DFT results

Calculations on a 4-atom Pd cluster on Cu(111) (lowest flat-lying form) with r2SCAN+rVV10 yield a shortest Pd-Pd distance within the cluster of 2.71 Å, a shortest distance to a surface Cu atom of 2.45 Å, a net Bader charge on the cluster of -0.67 e, a net Hirshfeld spin moment on the cluster of 0.0 μB and an adhesion energy against the free cluster frozen in this shape (positive if bound) of 9.69 eV.

Calculations on Pd_6 supported on single-layer h-BN (most stable 3D or vertical isomer) with r2SCAN+rVV10 yield a shortest Pd-Pd distance within the cluster of 2.53 Å, a shortest distance to a surface N atom of 2.34 Å, a net Bader charge on the cluster of 0.09 e, a net Hirshfeld spin moment on the cluster of 1.9 μB and an adhesion energy against the free cluster frozen in this shape (positive if bound) of 1.98 eV.

Calculations on palladium cluster containing 3 atoms, supported on cobalt(0001) (lowest-energy structure lying parallel to the surface) with RPBE yield a shortest Pd-Pd distance within the cluster of 2.81 Å, a shortest distance to a surface Co atom of 2.49 Å, a net Bader charge on the cluster of -0.59 e, a net Hirshfeld spin moment on the cluster of 0.9 μB and an adhesion energy against the free cluster frozen in this shape (positive if bound) of 6.39 eV.

Calculations on a 3-atom Pd cluster on monolayer MoS2 (lowest flat-lying form) with r2SCAN+rVV10 yield a shortest Pd-Pd distance within the cluster of 2.88 Å, a shortest distance to a surface S atom of 2.25 Å, a net Bader charge on the cluster of 0.42 e, a net Hirshfeld spin moment on the cluster of 0.0 μB and an adhesion energy against the free cluster frozen in this shape (positive if bound) of 5.24 eV.

Calculations on Pd_3 cluster on TiN(111) with NH at 100% of the next-layer N sites (most stable 3D or vertical isomer) with r2SCAN+rVV10 (remark: an idealized termination) yield a shortest Pd-Pd distance within the cluster of 2.51 Å, a shortest distance to a surface H atom of 2.11 Å, a net Bader charge on the cluster of -0.29 e, a net Hirshfeld spin moment on the cluster of 1.0 μB and an adhesion energy against the free cluster frozen in this shape (positive if bound) of 2.23 eV.

Calculations on a 5-atom Pd cluster on bare WC(0001), ending in W (lowest flat-lying form) with r2SCAN+rVV10 yield a shortest Pd-Pd distance within the cluster of 2.86 Å, a shortest distance to a surface W atom of 2.59 Å, a net Bader charge on the cluster of -2.44 e, a net Hirshfeld spin moment on the cluster of 0.0 μB and an adhesion energy against the free cluster frozen in this shape (positive if bound) of 18.01 eV.

Calculations on a 3-atom Pd cluster adsorbed on Si(111) whose top Si atoms each carry one CH3 (most stable 3D or vertical isomer) with r2SCAN+rVV10 yield a shortest Pd-Pd distance within the cluster of 2.60 Å, a shortest distance to a surface H atom of 1.91 Å, a net Bader charge on the cluster of -0.11 e, a net Hirshfeld spin moment on the cluster of 0.0 μB and an adhesion energy against the free cluster frozen in this shape (positive if bound) of 1.94 eV.

With r2SCAN+rVV10, we obtain for palladium cluster containing 4 atoms, supported on molybdenum(110) (most stable 3D or vertical isomer) a shortest Pd-Pd distance within the cluster of 2.60 Å, a shortest distance to a surface Mo atom of 2.54 Å, a net Bader charge on the cluster of -1.56 e, a net Hirshfeld spin moment on the cluster of 0.0 μB and an adhesion energy against the free cluster frozen in this shape (positive if bound) of 10.84 eV.

With r2SCAN+rVV10, we obtain for Pd_5 supported on the 0.25 ML (2×2) phase of hcp-bound O on Ru(0001) (most stable 3D or vertical isomer) (remark: the slab's magnetism may be an artefact) a shortest Pd-Pd distance within the cluster of 2.58 Å, a shortest distance to a surface Ru atom of 2.57 Å, a net Bader charge on the cluster of -0.22 e, a net Hirshfeld spin moment on the cluster of 0.0 μB and an adhesion energy against the free cluster frozen in this shape (positive if bound) of 9.94 eV.

Calculations on Pd_2 on single-layer WSe2 (most stable 3D or vertical isomer) with r2SCAN+rVV10 yield a shortest Pd-Pd distance within the cluster of 2.44 Å, a shortest distance to a surface Se atom of 2.41 Å, a net Bader charge on the cluster of -0.01 e, a net Hirshfeld spin moment on the cluster of 1.9 μB and an adhesion energy against the free cluster frozen in this shape (positive if bound) of 1.15 eV.

With r2SCAN+rVV10, we obtain for Pd_4 on clean monoclinic HfO2(-111) (most stable 3D or vertical isomer) a shortest Pd-Pd distance within the cluster of 2.52 Å, a shortest distance to a surface O atom of 2.12 Å, a net Bader charge on the cluster of -0.01 e, a net Hirshfeld spin moment on the cluster of 1.8 μB and an adhesion energy against the free cluster frozen in this shape (positive if bound) of 4.53 eV.

With r2SCAN+rVV10, we obtain for a 3-atom Pd cluster on the bare α-Al2O3(0001) surface (lowest-energy structure lying parallel to the surface) (remark: the flat form isn't level) a shortest Pd-Pd distance within the cluster of 2.51 Å, a shortest distance to a surface O atom of 2.16 Å, a net Bader charge on the cluster of -0.18 e, a net Hirshfeld spin moment on the cluster of 1.8 μB and an adhesion energy against the free cluster frozen in this shape (positive if bound) of 3.45 eV.

With r2SCAN+rVV10, we obtain for a cluster of 5 Pd atoms on the bare GaN(10-10) surface (lowest-energy structure lying parallel to the surface) a shortest Pd-Pd distance within the cluster of 2.52 Å, a shortest distance to a surface N atom of 2.01 Å, a net Bader charge on the cluster of -0.14 e, a net Hirshfeld spin moment on the cluster of 0.0 μB and an adhesion energy against the free cluster frozen in this shape (positive if bound) of 10.47 eV.

Calculations on a 4-atom Pd cluster on α-cristobalite SiO2(101) with 4.9 single silanols per nm² (lowest heaped or upright form) with r2SCAN+rVV10 (remark: may include a change of the surface itself) yield a shortest Pd-Pd distance within the cluster of 2.50 Å, a shortest distance to a surface O atom of 2.32 Å, a net Bader charge on the cluster of 0.06 e, a net Hirshfeld spin moment on the cluster of 2.0 μB and an adhesion energy against the free cluster frozen in this shape (positive if bound) of 1.74 eV.

Calculations on palladium cluster containing 3 atoms, supported on tungsten(110) (lowest-energy structure lying parallel to the surface) with r2SCAN+rVV10 yield a shortest Pd-Pd distance within the cluster of 2.81 Å, a shortest distance to a surface W atom of 2.54 Å, a net Bader charge on the cluster of -1.54 e, a net Hirshfeld spin moment on the cluster of 0.0 μB and an adhesion energy against the free cluster frozen in this shape (positive if bound) of 13.08 eV.